CoSi2, A step (close-packed, with a square microfacet) on the (111) surface, fluorite structure, unreconstructed, terrace ending in a whole Si-Co-Si layer, one layer high, from the vicinal (223) surface with terraces 15.2 Å wide, lowest-energy edge termination in PBEsol at midway chemical potentials, whose least coordinated atom is Si with 5 neighbours, with 1 more Si atom per period than the crystal and its terraces would have | r2SCAN+rVV10 on rescaled PBEsol geometries (remark: this method missed its lab check) | step formation energy per period (chemical potentials midway between the pure elements' limits): 858 meV | step formation energy per length (chemical potentials midway between the pure elements' limits): 228.5 meV/Å | step formation energy per period (Co-rich, at pure Co's chemical potential): 1182 meV | step formation energy per period (Si-rich, at pure Si's chemical potential): 533 meV
molybdenum disilicide, step along [1-11] on the (110) surface, C11b structure, unreconstructed, one layer high, from the vicinal (2 1 -1) surface with terraces 5.9 Å wide, lowest-energy edge termination in PBEsol at midway chemical potentials, whose least coordinated atom is Si with 5 neighbours, stoichiometric | RPBE on rescaled PBEsol geometries (remark: the same calculation in r2SCAN+rVV10 missed its lab check) | step formation energy per period: 405 meV | step formation energy per length: 88.8 meV/Å
cubic ruthenium aluminide (space group Pm-3m), step along [1-10] on the (110) surface, unreconstructed, one layer high, from the vicinal (3 3 -1) surface with terraces 8.9 Å wide, second lowest-energy edge termination in PBEsol at midway chemical potentials, whose least coordinated atom is Ru with 7 neighbours, with 0.5 fewer Al atoms per period than the crystal and its terraces would have | r2SCAN+rVV10 on rescaled PBEsol geometries (remark: this method missed its lab check; run without spin, though a magnetic state lies lower) | step formation energy per period (chemical potentials midway between the pure elements' limits): 1646 meV | step formation energy per length (chemical potentials midway between the pure elements' limits): 390.4 meV/Å | step formation energy per period (Ru-rich, at pure Ru's chemical potential): 1296 meV | step formation energy per period (Al-rich, at pure Al's chemical potential): 1996 meV
Al (space group Fm-3m), B step (close-packed, with a triangular microfacet) on the (111) surface, unreconstructed, one layer high, from the vicinal (553) surface with terraces 10.7 Å wide | r2SCAN+rVV10 on rescaled PBEsol geometries (remark: this method missed its lab check) | step formation energy per period: 275 meV | step formation energy per length: 97.7 meV/Å